DFT results

1. Co<sub>3</sub>Nb<sub>4</sub>O<sub>13</sub> (space group R3m): PBE+U lattice parameter a 7.425 Å, cell length c 19.19 Å
2. Co<sub>12</sub>P<sub>7</sub>Ti<sub>2</sub> (space group P-6): PBEsol lattice parameter a 8.751 Å, cell length c 3.444 Å, ρ 7.413 g cm⁻³, average nearest-neighbor distance 2.191 Å